a-InGaZnO4 model prepared by cooling at 270 K/ps, O atom (bonded to 1 In, 1 Ga and 1 Zn at 1.82 to 2.10 Å), defect-free, melt-quenched sample 2
functional: r²SCAN
remark: such values missed their lab check; a learned potential made the glass
¹⁷O QCC (C_Q): 5.74 MHz
electric-field-gradient (EFG) asymmetry η: 0.76